Computed values

The reaction [C4H7O]* + Mo(NtBu)2(NMe2)2 → NMe2* + [C4H7O]Mo(NtBu)2(NMe2)* (Mo(NtBu)2(NMe2)2 = bis(tert-butylimido)bis(dimethylamido)molybdenum) at a full inhibitor layer of butanal (bound by butanal → C4H7O* + ½ H2; 4.0 per nm²) on W (110), bare (1.48 nm² cell) was studied in optB88-vdW//r2SCAN+rVV10 (remark: not checked against measurements; a higher saddle may lie on the way; the top may be a constrained point on the way into the layer), where its transition-state energy (relative to the separated reactants) equals 3.03 eV and its activation barrier (from the adsorbed state) equals 4.01 eV.

One HCl molecule in hydrogenated amorphous silicon carbon nitride (SiCN:H) with 39 at.% H (model composition Si₃₆N₂₂C₂₈H₅₄) (at one cell's bottleneck, in a ring of 9 Si, 6 C and 3 N atoms, centred 2.03 Å from the nearest atom of the undisturbed glass, closest contact H to C 1.95 Å) was studied in transition-state theory on r2SCAN+rVV10 (remark: not checked against measurements; the glass is a bond-switching model; for the intact gas, which may also react with the glass; the top is approximate, as no saddle converged; uncertain by an order of magnitude or more; a real film may be far more permeable), where its log10 of the permeability in mol/(m s Pa) (that cell's, dilute gas, 200 °C) equals -21.9 and its log10 of the permeability in mol/(m s Pa) (that cell's, dilute gas, 400 °C) equals -20.0.

the asymmetric 43° (5̄ 3̄ 4)/(0 1̄ 3) GB in θ-phase CuAl₂ was studied in PBEsol (remark: not checked against measurements), where its grain boundary energy equals 0.47 J/m².

A Zn atom (neighbours O at 2.00, 2.02, 2.03 and 2.47 Å; H at 1.66 Å; nearest metal Zn at 3.00 Å; 1.66 Å from the defect) at interstitial H (charge -1; as H on metal; nearest metals Zn at 1.7 Å, In at 2.0 Å, Zn at 2.4 Å, Ga at 3.2 Å and In at 3.2 Å) in amorphous In-Ga-Zn oxide (In:Ga:Zn = 4:2:3) was studied in r²SCAN (remark: not checked against measurements; a learned potential made the glass; usually not the lowest form at this charge; without the cell's charged background, about 0.2 eV higher per unit of positive charge; with the core hole its sign may differ), where its initial-state Zn 1s binding-energy shift (relative to its element's mean in the defect-free film) equals 0.07 eV and its initial-state Zn 1s binding-energy shift (relative to the same atom without the defect) equals -0.23 eV.

Within ωB97M-V//ωB97X-D3(BJ), Br atom elimination from AsOBr₃ upon gas-phase electron capture to leave the AsOBr₂⁻ anion (remark: not checked against measurements) is found to have a thermochemical threshold energy at 0 K of -2.14 eV.

Within RPBE on r2SCAN geometries, Y on Ru's site in amorphous Ru50Ta50 (mean over sites) (remark: not checked against measurements; a learned potential made the glass; only 2 sites gave a value) is found to have a substitution energy (against bulk Y and bulk Ru) of 1.99 eV.

A surface Al atom (bonded to 5 O; 2.4 Å below the adsorbate-free surface's top heavy atom) beside intact adsorbed HfCl4 on bare amorphous Al2O3 (coverage 0.90 per nm²) was studied in r2SCAN on r2SCAN+rVV10 geometries (remark: one small patch, and a learned potential made the glass; at best metastable, as a reacted form is lower), where its Bader charge of Al (ground state) equals 2.51 e and its Bader charge of Al (with the core hole, counting its charge) equals 2.96 e.

Within r²SCAN, off-center C on the Si site in OsSi (Pm3̄m, #221) (remark: not checked against measurements) is found to have a formation energy relative to that of C's most stable site (extreme Os-rich limit, where a native defect costs no energy) of 0.00 eV, a formation energy relative to that of C's most stable site (extreme Si-rich limit, where a native defect costs no energy) of 1.49 eV and a formation energy relative to that of C's most stable site (chemical potentials midway between their two extremes) of 0.00 eV.

the gas-phase dissociation SnMe2(vinyl) → SnMe2 + C2H3 was studied in B2GP-PLYP-D3(BJ)//ωB97X-D3(BJ) (remark: not checked against measurements), where its bond dissociation energy at 0 K equals 2.00 eV.

An O atom (bonded to 4 Zn at 1.90 to 2.05 Å) in a-InGaZnO (In:Ga:Zn = 1:1:4) (defect-free, quenched sample 3) was studied in LAK on r2SCAN geometries (remark: such values missed their lab check; a learned potential made the glass), where its quadrupole coupling C_Q of ¹⁷O equals 2.49 MHz.

Within r2SCAN+rVV10, sphalerite-structure Al₀.₆₇Sc₀.₃₃N:(Ca,Si) with 4.17 at.% Ca and 4.17 at.% Si relative to all cations (stress-free, one quasi-random Al28Sc16Si2Ca2N48 cell) is found to have a volume per cation site of 23.62 Å³.

Within PBEsol ΔSCF on r2SCAN+rVV10 geometries, a C atom (in C4F5; bonded to 2 C, and to Co of the surface) of reacted hexafluorobutadiene (split into C4F5 (on Co and Si) and F (on Si)) on clean CoSi₂(111) surface with Si–Co–Si trilayer termination (coverage 0.91 per nm²) (remark: not checked against measurements; other products may be lower) is found to have a core-level C 1s binding-energy shift (relative to C bonded to 2 C and F in gaseous C4F6, after adding the adsorbate-free surface's work function) of -5.54 eV.